{"formula": "ordered Sn0.2Si0.8C", "sg": "P3m1, No. 156", "case": "biaxial ε∥ = -0.75%, (0001) plane", "xc": "DFT (PBEsol)", "hole effective mass (harmonic mean over directions) [m₀]": 0.595, "strain energy [meV per atom]": 2.185, "direction-averaged in-plane stress σip (positive for tension) [GPa]": -3.912}
{"formula": "ordered In0.5GaAl0.5O3", "sg": "Cm, No. 8", "case": "at 9 gigapascals", "xc": "DFT (r2SCAN)", "remark": "doubtful", "hole effective mass (harmonic mean over directions) [m₀]": 2.224}
{"formula": "ordered MgGe0.5Si0.5O3", "sg": "Cc, No. 9", "case": "+2.4% strain applied along the [010] axis", "xc": "TPSS", "hole effective mass (harmonic mean over directions) [m₀]": 3.964}
{"formula": "K2Sb2TiS6", "sg": "P-3, No. 147", "xc": "DFT (PBEsol)", "remark": "doubtful", "hole effective mass (harmonic mean over directions) [m₀]": 0.351}